DFT results

At the scalar-relativistic ωB97M-V level, a two-atom system of uncharged Cu and Lu in free space (lowest electronic state found, relative to the separate atoms) (remark: not checked against measurements) shows a V(r = 0.8 Å) of 398.2 eV, a V(r = 0.9 Å) of 232.2 eV, a V(r = 1 Å) of 140.1 eV, a V(r = 1.1 Å) of 86.02 eV, a V(r = 1.2 Å) of 53.20 eV and a V(r = 1.3 Å) of 33.05 eV. At the scalar-relativistic Hartree-Fock level, a two-atom system of uncharged O and Rb in free space (lowest electronic state found, relative to the separate atoms) (remark: not checked against measurements) shows a V(r = 1 Å) of 46.54 eV, a V(r = 1.1 Å) of 28.56 eV, a V(r = 1.2 Å) of 18.07 eV, a V(r = 1.3 Å) of 11.87 eV, a V(r = 1.4 Å) of 8.046 eV and a V(r = 1.5 Å) of 5.448 eV. According to scalar-relativistic ωB97M-V, a two-atom system of uncharged Zn and In in free space (lowest electronic state found, relative to the separate atoms) (remark: not checked against measurements) has a V(r = 0.3 Å) of 9109.9 eV, a V(r = 0.35 Å) of 6104.7 eV, a V(r = 0.4 Å) of 4271.7 eV, a V(r = 0.45 Å) of 3072.3 eV, a V(r = 0.5 Å) of 2189.1 eV and a V(r = 0.6 Å) of 1169.1 eV. According to scalar-relativistic Hartree-Fock, a two-atom system of uncharged Kr and Rh in free space (lowest electronic state found, relative to the separate atoms) (remark: not checked against measurements) has a V(r = 2.2 Å) of 2.135 eV, a V(r = 2.4 Å) of 1.130 eV, a V(r = 2.6 Å) of 0.648 eV, a V(r = 2.8 Å) of 0.403 eV and a V(r = 3 Å) of 0.266 eV. At the scalar-relativistic Hartree-Fock level, a two-atom system of uncharged Y and La in free space (lowest electronic state found, relative to the separate atoms) (remark: not checked against measurements) shows a V(r = 0.35 Å) of 8432.3 eV, a V(r = 0.4 Å) of 5786.6 eV, a V(r = 0.45 Å) of 4155.4 eV, a V(r = 0.5 Å) of 3084.3 eV, a V(r = 0.6 Å) of 1776.5 eV and a V(r = 0.7 Å) of 1040.2 eV. According to scalar-relativistic Hartree-Fock, an isolated pair of neutral Ru and Cs atoms (lowest electronic state found, relative to the separate atoms) (remark: not checked against measurements) has a V(r = 1.4 Å) of 52.66 eV, a V(r = 1.5 Å) of 34.90 eV, a V(r = 1.6 Å) of 23.31 eV, a V(r = 1.8 Å) of 10.78 eV, a V(r = 2 Å) of 5.620 eV and a V(r = 2.2 Å) of 3.282 eV. According to scalar-relativistic ωB97M-V, an isolated pair of neutral Al and Cd atoms (lowest electronic state found, relative to the separate atoms) (remark: not checked against measurements) has a V(r = 1.1 Å) of 67.42 eV, a V(r = 1.2 Å) of 44.10 eV, a V(r = 1.3 Å) of 29.61 eV, a V(r = 1.4 Å) of 20.31 eV, a V(r = 1.5 Å) of 14.02 eV and a V(r = 1.6 Å) of 9.733 eV. According to scalar-relativistic PBE0, a two-atom system of uncharged Se and Hg in free space (lowest electronic state found, relative to the separate atoms) (remark: not checked against measurements) has a V(r = 0.8 Å) of 595.6 eV, a V(r = 0.9 Å) of 365.8 eV, a V(r = 1 Å) of 226.1 eV, a V(r = 1.1 Å) of 141.2 eV, a V(r = 1.2 Å) of 89.18 eV and a V(r = 1.3 Å) of 56.79 eV. At the scalar-relativistic r2SCAN level, a two-atom system of uncharged Cr and Te in free space (lowest electronic state found, relative to the separate atoms) (remark: not checked against measurements) shows a V(r = 1.3 Å) of 47.89 eV, a V(r = 1.4 Å) of 31.32 eV, a V(r = 1.5 Å) of 20.52 eV, a V(r = 1.6 Å) of 12.81 eV, a V(r = 1.8 Å) of 3.811 eV and a V(r = 2 Å) of -0.228 eV. At the scalar-relativistic PBE0 level, an isolated pair of neutral Li and Ca atoms (lowest electronic state found, relative to the separate atoms) (remark: not checked against measurements) shows a V(r = 2.2 Å) of 1.064 eV, a V(r = 2.4 Å) of 0.633 eV, a V(r = 2.6 Å) of 0.209 eV, a V(r = 2.8 Å) of -0.103 eV and a V(r = 3 Å) of -0.278 eV. According to scalar-relativistic r2SCAN, a two-atom system of uncharged Br and Xe in free space (lowest electronic state found, relative to the separate atoms) (remark: not checked against measurements) has a V(r = 2.2 Å) of 3.065 eV, a V(r = 2.4 Å) of 1.264 eV, a V(r = 2.6 Å) of 0.406 eV, a V(r = 2.8 Å) of 0.033 eV and a V(r = 3 Å) of -0.105 eV. At the scalar-relativistic CCSD(T) level, a two-atom system of uncharged Na and Nb in free space (lowest electronic state found, relative to the separate atoms) (remark: not checked against measurements) shows a V(r = 0.6 Å) of 511.1 eV, a V(r = 0.7 Å) of 295.8 eV, a V(r = 0.8 Å) of 183.2 eV, a V(r = 0.9 Å) of 120.5 eV, a V(r = 1 Å) of 82.24 eV and a V(r = 1.1 Å) of 56.91 eV. According to scalar-relativistic CCSD(T), a two-atom system of uncharged Be and W in free space (lowest electronic state found, relative to the separate atoms) (remark: not checked against measurements) has a V(r = 0.15 Å) of 8735.0 eV, a V(r = 0.2 Å) of 4811.3 eV, a V(r = 0.25 Å) of 2918.5 eV, a V(r = 0.3 Å) of 1903.9 eV, a V(r = 0.35 Å) of 1297.9 eV and a V(r = 0.4 Å) of 907.5 eV. According to scalar-relativistic Hartree-Fock, a two-atom system of uncharged P and Pb in free space (lowest electronic state found, relative to the separate atoms) (remark: not checked against measurements; lacks spin-orbit coupling, which matters here) has a V(r = 1 Å) of 150.0 eV, a V(r = 1.1 Å) of 98.11 eV, a V(r = 1.2 Å) of 65.43 eV, a V(r = 1.3 Å) of 44.02 eV, a V(r = 1.4 Å) of 29.55 eV and a V(r = 1.5 Å) of 19.61 eV. At the scalar-relativistic ωB97M-V level, a two-atom system of uncharged Cl and Zn in free space (lowest electronic state found, relative to the separate atoms) (remark: not checked against measurements) shows a V(r = 1.1 Å) of 45.73 eV, a V(r = 1.2 Å) of 29.16 eV, a V(r = 1.3 Å) of 17.99 eV, a V(r = 1.4 Å) of 10.50 eV, a V(r = 1.5 Å) of 5.546 eV and a V(r = 1.6 Å) of 2.329 eV. At the scalar-relativistic MP2 level, an isolated neutral Si–Si atom pair (lowest electronic state found, relative to the separate atoms) (remark: not checked against measurements) shows a V(r = 0.125 Å) of 10029.9 eV, a V(r = 0.15 Å) of 7379.3 eV, a V(r = 0.2 Å) of 4321.1 eV, a V(r = 0.25 Å) of 2715.0 eV, a V(r = 0.3 Å) of 1814.3 eV and a V(r = 0.35 Å) of 1283.3 eV.